Relaxed structures from a DFT study of a Ge vacancy near the interface of HfO2/SiO2 on Si0.75Ge0.25(001) strained to Si

They can include metastable forms and reference structures, such as a clean host or a free molecule. Learned potentials proposed many of the starting structures, and made any amorphous part.

A periodic cell (Ge43H8Hf66O260Si200, charge +1, net moment 1 μB), relaxed in HSE06:
577
Lattice="10.8885 10.8885 0 -10.8885 10.8885 0 1.0626 -0.3853 38.1647" pbc="T T T"
O 2.866 13.646 0.11
O -2.588 8.155 0.151
Si -1.399 9.26 0.202
O -7.924 13.702 0.161
Si 4.064 14.747 0.231
Si -6.727 14.809 0.232
O -2.555 19.047 0.163
Si -1.378 20.167 0.211
Si 2.047 7.089 0.265
Si 4.082 9.42 0.264
Si -6.894 9.466 0.283
Si 1.612 12.635 0.332
Si 2.001 17.952 0.303
Si -3.734 7.036 0.382
Si -3.66 17.887 0.402
Si 1.611 2.018 0.525
Si -3.356 12.681 0.492
Si 7.579 12.725 0.537
Si -1.729 14.457 0.494
Si -1.639 3.617 0.648
Si 0.262 8.106 1.484
Ge 2.834 10.944 1.548
Si 0.254 19.021 1.518
Si 3.222 5.591 1.58
Ge -5.348 8.243 1.62
Ge 5.616 8.215 1.613
Si -2.351 10.931 1.639
Ge -8.159 11.008 1.578
Si -5.152 13.678 1.629
Si 5.702 13.664 1.616
Si 3.077 16.393 1.638
Ge -2.662 5.427 1.724
Si 8.602 10.975 1.651
Ge -2.567 16.28 1.731
Ge 0.081 13.645 1.768
Ge 0.211 3.164 2.208
Si -1.069 6.726 2.903
Si 1.524 9.497 2.95
Si -6.567 12.25 2.879
Si 4.314 12.248 2.927
Si -9.392 9.525 2.999
Ge -3.855 9.6 2.953
Ge 7.066 9.64 2.967
Ge 1.568 15.099 2.997
Si -1.063 17.665 2.964
Si -3.991 4.096 3.15
Si -6.556 6.816 3.099
Si 4.392 6.832 3.123
Si -1.061 1.373 3.199
Si -1.097 12.169 3.171
Si -3.929 14.977 3.151
Si 0.175 5.124 4.111
Ge -2.458 8.113 4.331
Si 2.889 8.145 4.343
Ge 2.943 13.608 4.342
Ge -2.48 19.031 4.34
Si -7.985 8.194 4.369
Si -5.265 10.911 4.387
Si 5.592 10.887 4.364
Si -2.51 13.589 4.427
Si 8.288 13.555 4.435
Si 0.206 16.382 4.438
Si -5.257 5.475 4.514
Si -10.663 10.826 4.488
Si 0.274 10.816 4.457
Ge -7.821 13.468 4.497
Si -5.199 16.363 4.508
Si 1.537 6.61 5.52
Si -1.184 4.032 5.733
Si -1.132 9.479 5.74
Si -3.888 12.233 5.732
Si 1.543 1.322 5.835
Si 4.274 4.144 5.782
Si -3.843 6.811 5.807
Si -6.605 9.528 5.761
Si 4.259 9.498 5.75
Si 1.6 12.232 5.785
Si 6.929 12.208 5.753
Si -1.139 14.968 5.783
Si 4.249 14.983 5.776
Si -3.83 17.712 5.83
Si 1.563 17.732 5.752
Si -1.167 20.386 5.785
Ge 0.189 7.987 7.022
Si -2.481 5.436 7.14
Ge 2.864 5.455 7.137
Ge -2.518 10.846 7.118
Si 2.959 10.891 7.146
Ge 8.329 10.865 7.135
Ge -5.27 13.554 7.128
Si 0.221 13.593 7.147
Ge 5.588 13.581 7.137
Si 0.176 2.714 7.162
Si -5.227 8.172 7.154
Si 5.646 8.171 7.154
Si -7.913 10.894 7.179
Si -2.472 16.341 7.167
Ge 2.895 16.35 7.155
Ge 0.172 19.015 7.169
Ge 1.551 9.462 8.443
Si -1.173 1.337 8.519
Ge -3.895 4.084 8.517
Si 1.525 4.072 8.537
Si -6.571 6.793 8.524
Si 4.296 6.795 8.512
Ge -9.336 9.541 8.546
Si -3.882 9.512 8.545
Si -1.147 12.226 8.497
Ge -3.899 14.996 8.524
Si 1.538 14.968 8.541
Si -1.164 6.755 8.555
Si 6.989 9.508 8.559
Si -6.604 12.239 8.582
Si 4.275 12.224 8.575
Si -1.168 17.664 8.601
Si 0.143 10.814 9.843
Si 2.933 2.769 9.893
Si -5.261 5.439 9.923
Si 0.195 5.419 9.936
Si 5.605 5.443 9.922
Ge -7.922 8.144 9.944
Si -2.525 8.148 9.909
Ge 2.948 8.144 9.929
Si 8.346 8.157 9.935
Si -5.198 10.888 9.923
Si 5.676 10.891 9.928
Si 11.019 10.869 9.907
Ge -2.536 13.548 9.924
Si 2.935 13.648 9.889
Ge 8.346 13.561 9.944
Si 0.202 16.306 9.943
Si 1.54 1.369 11.12
Si 1.538 12.221 11.08
Si -1.195 4.086 11.273
Si 4.295 4.089 11.344
Si -3.907 6.799 11.255
Si 1.552 6.778 11.309
Si 6.964 6.801 11.262
Si -6.519 9.533 11.274
Si -1.199 9.509 11.319
Si 4.358 9.529 11.267
Si 9.681 9.517 11.342
Si -1.201 14.972 11.264
Si 4.301 14.972 11.337
Si 1.556 17.668 11.316
Si -3.894 12.206 11.382
Si 6.988 12.204 11.389
Ge 0.161 2.632 12.536
Ge -7.94 10.966 12.492
Ge 2.941 10.962 12.488
Ge 0.153 13.487 12.501
Ge -2.569 5.45 12.677
Si 2.967 5.513 12.692
Ge -5.205 8.157 12.729
Si 0.196 8.151 12.661
Ge 5.67 8.161 12.732
Si -5.239 13.596 12.746
Ge -2.578 16.332 12.672
Si 2.973 16.394 12.688
Si 0.196 19.041 12.666
Si -2.557 10.827 12.773
Si 8.326 10.837 12.791
Si 5.649 13.596 12.751
Ge 1.547 14.919 13.837
Ge 1.556 4.051 13.871
Si -9.256 9.566 13.858
Si 1.63 9.563 13.856
Si -1.134 12.169 14.042
Si -1.158 6.824 14.056
Si -6.613 12.198 14.055
Si 4.27 12.194 14.051
Si 9.758 12.178 14.053
Si -3.923 14.965 14.146
Si 6.97 14.968 14.145
Si -1.163 17.707 14.052
Si 4.224 6.891 14.176
Si 4.227 17.778 14.172
Ge -3.858 9.489 14.326
Ge 7.024 9.49 14.332
Si 2.631 2.48 15.222
Si 0.012 5.186 15.211
Si 2.621 13.363 15.212
Si 0.008 16.056 15.189
Si 0.54 0.151 15.283
Si -2.193 2.941 15.306
Si 3.242 8.75 15.336
Si -7.638 8.754 15.333
Si 0.535 11.034 15.28
Si -2.199 13.818 15.3
Si -5.054 5.736 15.441
Si 5.83 5.735 15.442
Si -5.836 10.398 15.367
Si 5.043 10.396 15.37
Si -2.638 7.803 15.62
Si 8.248 7.799 15.62
O 1.556 1.355 15.709
O 1.547 12.24 15.706
O -1.092 14.952 15.75
O -1.09 4.078 15.761
O -3.827 6.723 15.867
O 7.06 6.718 15.87
H 0.771 5.794 16.322
H 0.78 16.654 16.296
O 3.049 3.272 16.57
O -2.725 13.056 16.643
O 8.163 13.066 16.646
O 3.035 14.168 16.554
O 0.296 10.223 16.686
O 0.304 21.114 16.688
O 2.471 8.641 16.809
H -5.585 10.83 16.771
H 5.287 10.825 16.776
O 2.48 19.532 16.805
O 5.114 5.387 16.861
O 5.118 16.274 16.859
O -1.992 8.045 17.111
O -1.989 18.933 17.108
Si 1.272 9.35 17.668
Si 1.28 20.239 17.666
O -4.412 14.423 18.023
O 6.478 14.425 18.035
Si 2.584 3.362 18.116
Si -3.031 13.588 18.143
Si 7.86 13.591 18.148
Si 2.581 14.25 18.105
O 1.069 3.972 18.23
O -0.847 5.898 18.16
O 1.066 14.859 18.225
O -0.845 16.786 18.152
Si 5.315 4.629 18.267
Si 5.314 15.519 18.267
Si -1.101 7.483 18.357
O 0.328 8.237 18.359
Si -1.095 18.372 18.353
O 0.336 19.123 18.354
O -1.662 3.458 18.623
O -1.665 14.347 18.615
O -8.229 12.777 18.742
O 2.657 12.774 18.725
O 3.828 4.192 18.772
Si -0.387 4.475 18.806
O -8.931 10.253 18.823
O 1.95 10.254 18.823
O 3.825 15.077 18.763
Si -0.39 15.362 18.799
O -3.436 12.385 19.116
O 7.458 12.381 19.113
O -4.953 5.55 19.444
O 5.944 5.546 19.442
Si -8.838 11.628 19.681
Si 2.048 11.633 19.674
O -1.872 7.735 19.786
O -1.862 18.624 19.784
O 0.547 1.241 20.05
O 0.546 12.139 20.043
O -4.239 10.073 20.134
O 6.653 10.072 20.129
O -0.182 4.704 20.377
Si -3.372 11.433 20.408
Si 7.519 11.431 20.406
O -0.185 15.591 20.371
O -1.78 11.142 20.607
O 9.11 11.137 20.61
Si -4.519 5.181 20.964
O -7.976 11.455 21.028
O 2.911 11.462 21.02
Si -4.516 16.066 20.963
Si -0.514 1.018 21.221
O -3.078 4.528 21.245
Si -0.513 11.91 21.215
O -3.076 15.412 21.246
Si -1.699 7.978 21.384
Si -1.694 18.866 21.383
Hf -4.904 8.796 21.463
Hf 5.989 8.791 21.454
O -5.623 15.046 21.597
O 5.264 15.049 21.6
O -4.526 6.655 21.66
O 6.365 6.651 21.658
O 3.238 5.759 21.832
O -0.539 8.938 21.77
O -3.836 12.097 21.795
O 7.054 12.099 21.79
O 3.236 16.649 21.839
O -0.536 19.825 21.777
Hf -1.189 4.454 21.991
O -6.746 8.228 22.043
O 4.145 8.227 22.041
Hf -1.187 15.344 21.989
O -0.866 2.405 22.058
O -0.867 13.293 22.058
O -1.582 6.567 22.231
O 7.844 8.548 22.191
O -3.046 8.551 22.196
O -1.581 17.453 22.227
O 2.843 3.147 22.334
O 1.55 7.706 22.311
O 2.84 14.038 22.333
O 1.549 18.594 22.321
Si 3.876 4.37 22.359
Si 3.875 15.259 22.362
O 0.136 0.271 22.504
Si 3.009 7.189 22.533
O 0.142 11.162 22.495
Si 3.009 18.079 22.54
O -5.487 10.259 22.742
O 5.412 10.252 22.736
Hf -7.762 11.924 22.938
Hf 3.121 11.926 22.932
O 0.377 4.8 23.312
Hf 0.69 9.233 23.288
O 0.376 15.691 23.311
Hf 0.69 20.122 23.298
O 2.586 9.96 23.441
Hf -3.323 6.632 23.487
O -8.302 9.961 23.453
Hf -3.322 17.518 23.484
Hf -4.322 11.738 23.688
Hf 6.569 11.737 23.682
O -6.011 12.823 23.742
O 4.879 12.822 23.729
O 1.575 1.819 23.882
O 1.572 12.709 23.88
O 3.83 4.602 24.013
O -4.429 5.01 23.997
O 3.831 15.486 24.016
O -4.43 15.894 23.991
Hf -0.461 1.54 24.118
O -2.045 4.86 24.107
Hf -0.464 12.432 24.111
O -2.046 15.751 24.108
O 3.34 7.212 24.205
O -5.019 7.607 24.208
O 5.872 7.605 24.207
O -2.496 12.873 24.166
O 8.397 12.87 24.166
O 3.341 18.1 24.212
Hf 1.834 3.83 24.338
Hf -6.453 9.196 24.297
Hf 4.436 9.193 24.285
Hf 1.83 14.718 24.341
O 0.56 7.827 24.819
O 0.562 18.718 24.83
Hf -0.476 6.031 24.89
O -2.176 7.433 24.948
O -0.261 10.613 24.895
O 10.639 10.615 24.911
Hf -0.475 16.92 24.892
O -2.173 18.325 24.942
O -4.676 10.155 25.056
O 6.209 10.156 25.055
Hf 5.034 5.917 25.156
O -7.184 11.218 25.244
O 3.7 11.223 25.224
Hf -3.401 14.497 25.183
Hf 7.488 14.494 25.184
Hf 5.03 16.807 25.158
O 0.108 3.062 25.425
O 0.104 13.951 25.422
O 1.364 5.484 25.616
O 1.363 16.372 25.618
O -4.326 12.565 25.695
O 6.562 12.568 25.684
Hf -6.364 13.075 25.879
Hf 4.525 13.08 25.86
O 2.702 3.008 26.057
O 2.701 13.895 26.056
O -5.317 14.895 26.102
O 5.573 14.897 26.102
Hf 2.145 7.318 26.168
O -7.191 8.771 26.194
O 3.698 8.776 26.183
Hf 2.144 18.204 26.177
O -4.207 6.278 26.505
O 6.69 6.263 26.497
O 3.743 6.029 26.67
O -2.288 9.758 26.686
O 8.602 9.769 26.683
O 3.741 16.913 26.675
O -1.112 5.996 26.769
O -1.113 16.883 26.769
Hf -2.596 7.577 26.949
Hf 8.293 7.577 26.943
Hf -0.369 10.429 26.949
Hf -4.063 10.648 26.916
Hf 6.818 10.643 26.914
O 1.454 0.773 27.043
O 1.271 9.121 27.029
Hf 10.52 10.425 26.965
O 1.445 11.663 27.02
O 1.276 20.011 27.045
O -2.914 3.756 27.079
Hf -7.873 10.467 27.088
Hf 3.01 10.474 27.065
O -2.916 14.638 27.08
O -0.96 1.455 27.217
O -0.974 12.342 27.209
Hf 0.93 2.71 27.322
Hf 0.927 13.601 27.326
O -6.212 11.792 27.528
O 4.68 11.796 27.506
O -4.409 8.846 27.741
O 6.501 8.821 27.721
Hf -4.386 4.927 28.071
Hf -4.389 15.8 28.07
O 1.929 6.898 28.224
O -0.919 7.93 28.183
O 1.927 17.786 28.232
O -0.916 18.824 28.178
O 7.253 12.029 28.34
O -0.509 3.91 28.372
O -3.645 12.021 28.36
O -0.515 14.802 28.367
O 2.229 3.786 28.487
Hf -2.03 13.384 28.545
Hf 8.864 13.386 28.546
O 2.234 14.676 28.484
O -5.994 14.565 28.649
O 4.901 14.583 28.65
Hf 3.372 5.469 28.651
O -2.865 6.171 28.715
Hf 3.373 16.361 28.658
O -2.869 17.061 28.714
Hf -0.932 5.859 28.908
Hf -0.937 16.75 28.908
O -5.686 6.417 29.018
O 5.212 6.398 29.011
O -8.111 9.71 29.049
O 2.767 9.715 29.026
O -0.272 10.326 29.029
Hf 0.829 8.511 29.131
O 10.619 10.326 29.051
Hf 0.834 19.403 29.142
Hf -5.315 12.749 29.386
Hf 5.589 12.772 29.36
O 0.92 12.758 29.521
O 0.922 1.864 29.56
Hf 5.775 8.336 29.554
Hf -5.156 8.364 29.567
O -3.602 14.349 29.581
O 7.292 14.352 29.575
O 5.397 10.482 29.801
O -5.524 10.505 29.857
O -7.187 12.395 30.1
O 3.728 12.397 30.062
O 0.173 6.94 30.276
O 0.165 17.84 30.282
Hf 2.35 2.988 30.374
O -1.625 12.757 30.433
O 9.257 12.754 30.438
Hf 2.355 13.861 30.365
O 2.882 5.122 30.536
O -3.534 8.233 30.533
O 7.387 8.246 30.543
O 2.882 16 30.542
Hf -7.332 10.373 30.732
Hf 3.601 10.364 30.674
Hf 0.002 11.374 30.738
Hf 10.889 11.376 30.766
O -1.347 4.642 30.937
O -1.343 15.532 30.924
O 0.915 9.362 31.037
O -6.496 8.504 31.096
O 4.415 8.485 31.055
O 0.946 20.253 31.054
O -5.038 13.363 31.429
O 5.863 13.362 31.409
Hf -2.961 14.124 31.562
Hf 7.927 14.125 31.56
O 1.068 3.702 31.841
O 1.946 11.739 31.762
O 1.072 14.573 31.834
O 1.918 0.847 31.864
Si -0.303 4.506 32.149
Si -3.179 8.418 32.094
Si 7.722 8.425 32.11
Si -0.298 15.381 32.134
O 3.52 3.406 32.221
O -3.83 4.921 32.227
O 3.527 14.282 32.22
O -3.812 15.808 32.249
O -1.717 7.861 32.345
Hf 0.273 7.873 32.292
Hf 0.284 18.754 32.302
O 2.403 7.224 32.42
O -1.003 10.977 32.435
O 2.402 18.105 32.444
O -1.706 18.755 32.368
O -3.424 9.959 32.489
O 7.466 9.962 32.519
O 9.881 10.98 32.459
Hf 2.522 5.2 32.613
Hf 2.527 16.077 32.62
Si -6.066 13.49 32.691
Si 4.838 13.481 32.675
O 0.354 5.828 32.784
O -3.057 12.599 32.812
O 7.833 12.609 32.823
O 0.358 16.701 32.776
O -4.378 7.594 32.916
O 6.516 7.594 32.912
O 3.217 9.843 32.856
O -7.679 9.852 32.941
O 4.74 5.96 33.104
Hf -6.83 7.963 33.147
Hf 4.066 7.961 33.114
Si -2.467 11.135 33.088
Si 8.418 11.145 33.114
Si 2.745 11.363 33.147
O -6.661 12.035 33.11
O 4.251 12.01 33.05
O 4.735 16.846 33.115
Si -4.505 5.944 33.238
Si 6.388 5.946 33.249
Si -8.16 11.371 33.249
O -1.1 14.469 33.246
O -1.093 3.609 33.278
O -5.463 14.212 34.025
O 5.445 14.184 34.016
O 0.313 8.716 34.093
O 0.321 19.6 34.102
O 1.926 11.673 34.465
O 1.966 0.794 34.62
O 2.447 5.199 34.577
O -3.673 5.835 34.637
O 2.446 16.079 34.586
O -2.604 10.947 34.713
O 8.288 10.969 34.74
O -3.686 16.742 34.662
Si -0.883 3.457 34.929
Si -0.887 14.316 34.898
O 3.432 7.613 34.974
O 3.43 18.488 35.005
O 0.639 13.773 35.249
O 0.638 2.917 35.294
O -1.61 7.466 35.404
O -2.065 13.377 35.446
O -1.247 15.791 35.44
O -1.607 18.351 35.415
O -1.247 4.918 35.501
Si -0.113 8.132 35.52
O 3.506 13.406 35.506
O 8.821 13.407 35.456
Si 5.129 13.67 35.542
Si -0.11 19.018 35.529
O 3.515 2.557 35.586
Si -2.397 6.071 35.617
Si 2.46 6.451 35.589
Si 1.97 12.839 35.595
Si -5.748 13.683 35.55
Si -2.385 16.948 35.617
Si 2.451 17.325 35.606
Si 1.972 2.016 35.711
Si -3.063 12.121 35.717
Si 7.841 12.145 35.748
O -4.672 12.451 35.665
O 6.228 12.46 35.705
O 0.958 6.982 35.892
O 0.948 17.857 35.898
O -0.063 9.195 36.781
O -5.363 14.678 36.789
O 5.447 14.669 36.797
O -0.046 20.089 36.785
O 2.88 5.872 37.056
O -3.067 6.04 37.097
O 1.88 12.138 37.053
O 2.853 16.752 37.081
O -2.999 16.882 37.119
H 5.819 9.62 37.242
H -5.19 9.664 37.243
O -2.769 11.654 37.228
O 1.829 1.512 37.263
O 8.187 11.708 37.258
H -0.168 14.517 37.347
H 0.011 3.632 37.519
O 4.013 7.97 37.933
O -6.906 7.944 37.997
